| crystal | system | theory | remark | result |
|---|---|---|---|---|
| alpha-Al2O3 | Re incorporated on the Al sublattice, net spin 1 μB at charge +3 and 2 μB at charge +2 | HISS | the carrier changes its orbital on the way; from an extrapolated curve; such barriers missed their lab check, and real ones can be far lower | classical capture barrier from the configuration-coordinate curves (hole capture at charge +2) 0.01 eV |
| 3C-SiC | Cl incorporated on the C sublattice, net spin 0 μB at charge +3 and 1 μB at charge +2 | HISS | such barriers missed their lab check, and real ones can be far lower | classical capture barrier from the configuration-coordinate curves (electron capture at charge +3) 1.01 eV; Marcus capture barrier (electron capture at charge +3) 0.91 eV |
| monoclinic HfO2 | defect pair of a missing O atom and Si incorporated on the Hf sublattice, on the O site with 3 Hf neighbours at a mean 2.08 Å, net spin 0 μB at charge 0 and 1 μB at charge -1 | DD-r²SCAN | one vibration describes it poorly; the carrier changes its orbital on the way; from an extrapolated curve; such barriers missed their lab check, and real ones can be far lower | classical capture barrier from the configuration-coordinate curves (electron capture at charge 0) 0.00 eV |
| Si | defect pair of a substitutional Sb impurity and a substitutional C impurity, net spin 1 μB at charge 0 and 0 μB at charge -1 | r²SCAN | one charge would lose its carrier to a band; such barriers missed their lab check, and real ones can be far lower | classical capture barrier from the configuration-coordinate curves (electron capture at charge 0) 0.08 eV |